{"formula": "Si(100)-2×1 surface saturated with H–Si–Si–OH dimers, all oriented the same way within a row", "case": "intact adsorbed AlMe3, coverage 0.85 per nm²", "xc": "r2SCAN on r2SCAN+rVV10 geometries", "remark": "at best metastable, as a reacted form is lower", "shift of the vacuum level by the adsorbate (relative to the adsorbate-free surface) [eV]": 0.62}
{"formula": "a-InGaZnO4 with OH coverage of 6.9 nm⁻²", "case": "intact adsorbed SiH3(NMe2), coverage 0.86 per nm²", "xc": "r2SCAN on r2SCAN+rVV10 geometries", "remark": "one small patch, and a learned potential made the glass; the surface is metastable, as it has a lower form; partly dissociated, with a bond stretched by over 18%", "shift of the vacuum level by the adsorbate (relative to the adsorbate-free surface) [eV]": -0.17}
{"formula": "hydroxylated monoclinic ZrO2(-111), with 4.5 bridging OH per nm²", "case": "adsorbed product of the step O-H* + Zr(NMe2)4 → O-Zr(NMe2)3* + HNMe2, coverage 0.75 per nm²", "xc": "r2SCAN on r2SCAN+rVV10 geometries", "remark": "the product may have lower forms", "shift of the vacuum level by the adsorbate (relative to the adsorbate-free surface) [eV]": -0.30}
{"formula": "α-quartz SiO2(0001) with a geminal silanol surface concentration of 9.7 × 10¹⁴ cm⁻²", "case": "intact adsorbed BCl3, coverage 0.70 per nm²", "xc": "r2SCAN on r2SCAN+rVV10 geometries", "shift of the vacuum level by the adsorbate (relative to the adsorbate-free surface) [eV]": 0.60}
{"formula": "hydroxylated α-Al2O3(0001), with 15.3 bridging OH per nm²", "case": "intact adsorbed AlCl, coverage 0.73 per nm²", "xc": "r2SCAN on r2SCAN+rVV10 geometries", "remark": "partly dissociated, with a bond stretched by over 18%", "shift of the vacuum level by the adsorbate (relative to the adsorbate-free surface) [eV]": 1.52}
{"formula": "surface-hydroxylated m-HfO2(-111) (2.3 OH_t and 2.3 OH_br per nm²)", "case": "intact adsorbed HfF4, coverage 0.76 per nm²", "xc": "r2SCAN on r2SCAN+rVV10 geometries", "shift of the vacuum level by the adsorbate (relative to the adsorbate-free surface) [eV]": 0.64}
{"formula": "NH2/NH-terminated β-Si3N4(0001) with 6.0 NH2 nm⁻² and 6.0 NH nm⁻²", "case": "adsorbed product of the step N-WF5* + NH3 → N-WF4(NH2)* + HF (earlier: WF6 binds at N-H and loses F as HF), coverage 0.67 per nm²", "xc": "r2SCAN on r2SCAN+rVV10 geometries", "remark": "the product may have lower forms", "shift of the vacuum level by the adsorbate (relative to the adsorbate-free surface) [eV]": 1.44}
{"formula": "buckled-dimer Si0.5Ge0.5(100)p(2×2) surface without adsorbates", "case": "reacted AlMe3 (split into C2H6Al (on Ge and Si) and CH3 (on Si)), coverage 0.82 per nm²", "xc": "r2SCAN on r2SCAN+rVV10 geometries", "remark": "one random arrangement of the alloy; other products may be lower", "shift of the vacuum level by the adsorbate (relative to the adsorbate-free surface) [eV]": -0.77}
{"formula": "AlN(10-10) with one OH on each surface Al atom and one H on each surface N atom", "case": "reacted SiCl4 (split into Cl3Si (on O) and Cl (with no bond to the surface)), coverage 1.08 per nm²", "xc": "r2SCAN on r2SCAN+rVV10 geometries", "remark": "the surface is metastable, as it has a lower form; other products may be lower", "shift of the vacuum level by the adsorbate (relative to the adsorbate-free surface) [eV]": 1.09}